First-principles data

PBEsol ΔSCF on r2SCAN geometries predicts that a Ti atom (bonded to 4 N at 2.05 to 2.13 Å and 2 O at 2.14 to 2.21 Å; bonded to the added N; in the electrode's outer plane that the polarization points towards) at N on O's site (1.5 Å outside the electrode's outer plane that the polarization points towards) in a stack of orthorhombic Hf0.5Zr0.5O2 sandwiched between two TiN(111) electrodes with 5.6 extra O/nm² (remark: atoms' shifts narrowly missed their lab check; one small model of the interface; the oxide has a head-to-head domain wall) has a change in the same atom's Ti 2p binding energy on introducing the defect of -0.04 eV, an initial-state contribution to the Ti 2p core-level shift relative to the same atom without the defect of -0.13 eV and a final-state (screening) contribution to the Ti 2p binding energy shift relative to the same atom in the defect-free structure of 0.09 eV.

r2SCAN ΔSCF gives a complex of O replacing S and Ti replacing Mo in 2H-molybdenum(IV) sulfide (2H polytype, at the measured lattice, charge -2, atom: Ti with 1 O at 2.02 Å and 5 S at 2.41 to 2.42 Å, part of the defect) (remark: such values missed their lab check, which had only other elements) a Ti 2p binding energy minus that of titanium substituting for molybdenum in charge state -2 of 0.22 eV, an initial-state contribution to the Ti 2p core-level shift relative to substitutional Ti on the Mo site in charge state -2 of 0.22 eV and a final-state component of the Ti 2p CLS (vs. Ti_Mo with q = -2) of 0.00 eV.